DFT results

compound	symmetry	case	functional	remark	result
amorphous In-Ga-Zn oxide (In:Ga:Zn = 4:1:1)	-	O atom (bonded to 3 In and 1 Zn; 3.86 Å from the defect) at interstitial H (charge -1; as H on metal; nearest metals In at 1.7 Å, In at 2.1 Å, In at 3.1 Å, Ga at 3.2 Å and Ga at 3.4 Å)	HSE06 on r2SCAN geometries	such values missed their lab check; a learned potential made the glass; usually not the lowest form at this charge	¹⁷O quadrupole coupling C_Q (eQV_zz/h) 2.98 MHz
reaction O2* → 2 O* on Ru(0001) precovered with 1.3 chd per nm²	-	1.59 nm² cell, chd: 1,3-cyclohexadiene	harmonic transition-state theory on r2SCAN+rVV10//rev-vdW-DF2	the same calculation in rev-vdW-DF2 missed its lab check on clean surfaces' barriers; the search may have missed a lower arrangement of the layer; any barrier to entering the layer is left out; the saddle is mainly another motion than the bond's breaking	log10 of the unblocked reaction probability per gas-surface encounter at 300 °C (no blocking by the layer) 0.0
dissociative electron ionisation of an isolated CrOF₄ molecule giving neutral CrF₄, O⁺ and 2 outgoing electrons	-	-	ωB97M-V//ωB97X-D3(BJ)	not checked against measurements	Eth (thermochemical, 0 K) 14.85 eV
Li2AgIn	F-43m	r2SCAN structure	LAK + Boltzmann transport with a constant mean free path	the same calculation in r2SCAN missed its lab check	Hall carrier concentration nH at 295 K (from the magnitude of the mean RH) 9.15 ×10²² cm⁻³; Hall mobility at 295 K divided by the mean free path in nm 0.704 cm²/(V s)
LiNbO3	R3c	LiNbO3-type structure, in compression along [0001], other stresses relaxed	r²SCAN	past the first instability in r2SCAN	ε_trans (⊥ load, ⊥ [21̄1̄0]) at ε_axial = −18% 5.0 %; ε_trans (⊥ load, ⊥ [21̄1̄0]) at ε_axial = −20% 5.4 %; ε_trans (⊥ load, ⊥ [21̄1̄0]) at ε_axial = −22% 5.6 %; ε_trans (⊥ load, ⊥ [21̄1̄0]) at ε_axial = −24% 5.5 %; ε_trans (⊥ load, ⊥ [21̄1̄0]) at ε_axial = −26% 5.4 %; ε_trans (⊥ load, ⊥ [21̄1̄0]) at ε_axial = −26.5% 5.4 %
decomposition of adsorbed SiCl₃OC(CH₃)(CHC(CH₃)(O)) to adsorbed SiCl₂OC(CH₃)(CHC(CH₃)(O)) and an adsorbed chlorine atom on the silicon-terminated (011) surface of RhSi in the MnP structure (indexed with b < a < c)	-	-	harmonic transition-state theory on RPBE//rev-vdW-DF2	-	300 °C reverse rate constant per site at unit coverages, log10(k/s⁻¹) -5.5; log10 of the reactive sticking coefficient at 300 °C -13.1
the reaction C2H2* → CHC* + H* on Al-terminated Al3Ta(110)	-	-	optB88-vdW//rev-vdW-DF2	not checked against measurements	reaction energy at infinite separation of the adsorbed species 0.59 eV
the aqueous conversion of [Sn(NH3)(H2O)5]²⁺ (distorted pentagonal pyramidal, singlet) to [Sn(NH3)(H2O)4]²⁺ (square pyramidal, singlet)	-	balanced by liquid water	LC-ωPBE-D3(BJ)/SMD//B3LYP-D4 with no outer waters	not checked against measurements	ΔG° at 25 °C -7.6 kJ mol⁻¹
m-hafnia	-	C on the O site (C_O), charge +3, spin 1/2, on the O site with 3 Hf at a mean 2.08 Å, about C1 symmetry, nucleus: Hf with 7 O at 2.07 to 2.20 Å, 2.91 Å from the atom with the most spin	PBEsol on HSE06 geometries	-	N↑ − N↓ in the atom's Voronoi cell 0.011 electrons
CaAuSn	Imm2	r2SCAN structure, axes a < b < c	HSE06	-	specific Sharvin conductance, (111) plane 0.266 ×10¹⁵ S/m²
Tl-doped SiGe (F-43m, 7.3×10²⁰ cm⁻³, 3.12% of Ge sites substituted)	-	chemically ordered alloy, periodic neutral impurities, r2SCAN lattice of the undoped host, spin-orbit coupling neglected	HSE06 on r2SCAN geometries	not checked against measurements	height of the valence-band maximum (VBM) above the Fermi energy 0.272 eV; depth of the Fermi level below the CBM 1.204 eV
non-crystalline In–Ga–Zn oxide with [In]:[Ga]:[Zn] = 1:3:2	-	O atom (neighbours Ga at 1.85 Å (which has 4 O), Ga at 1.99 Å (4 O), Zn at 1.99 Å (4 O), In at 2.37 Å (5 O); 2.45 Å from the defect) at an O vacancy (charge 0; the missing O was bonded to 2 In and 1 Ga; nearest metals In at 1.6 Å, Ga at 1.9 Å, In at 2.0 Å, Ga at 3.2 Å and Ga at 3.2 Å)	r²SCAN	not checked against measurements; a learned potential made the glass; with the core hole its sign may differ	initial-state O 1s core-level binding energy shift relative to the O average in the defect-free film 0.71 eV; initial-state oxygen 1s core-electron binding energy minus that of the same atom without the defect 0.53 eV
the reaction Ir(CH2CHCH2)(CO)3(g) → Ir(s) + 1/2 CH3CHCH2(g) + 1/2 CH2CCH2(g) + 3 CO(g)	-	-	r2SCAN+rVV10//rev-vdW-DF2	this method missed its lab check, putting depositions too far uphill	reaction energy from total electronic energies 2.50 eV; thermodynamic driving force as ΔG of reaction at 200 °C, each gas at 1 bar 0.22 eV; thermodynamic driving force as ΔG of reaction at 300 °C, each gas at 1 bar -0.21 eV; thermodynamic driving force as ΔG of reaction at 400 °C, each gas at 1 bar -0.63 eV
gas-phase dissociation AlMe2Br → AlMeBr + CH3	-	-	B2GP-PLYP-D3(BJ)//ωB97X-D3(BJ)	not checked against measurements	bond cleavage energy at 0 K 3.43 eV
pristine TiN (100) facet	-	F atom (bonded to Si, and to Ti of the surface; one of 4 alike) of intact adsorbed SiF4, at a coverage of 0.86/nm²	r2SCAN ΔSCF on r2SCAN+rVV10 geometries	its lab check passed, but had no case like this	F 1s binding energy (referenced to the Fermi level, calibrated to one measured line) 687.17 eV
3C-SiC (F-43m) at a substitutional As doping level of 7.6×10²⁰/cm³ (1.56% of C sites)	-	neutral dopants on a regular lattice, r2SCAN cell of the dopant-free crystal, SOC off	LAK on r2SCAN geometries	not checked against measurements	root-mean-square matrix element for electron scattering by dopants, multiplied by the cell volume, at wavevector transfer 1.44 Å⁻¹ and 0.00 eV from the band edge 120 eV Å³